DFT results

Mg3HgO4 [Cmmm, #65]; r2SCAN; rms vibrational amplitude of Mg in the a direction at 298 K 0.079 angstrom; square root of the b-axis mean-square displacement of Mg at 298 K 0.079 angstrom; Mg c-axis RMS displacement at 298 K 0.078 angstrom; rms vibrational amplitude of Hg in the a direction at 298 K 0.070 angstrom; square root of the b-axis mean-square displacement of Hg at 298 K 0.070 angstrom; Hg c-axis RMS displacement at 298 K 0.079 angstrom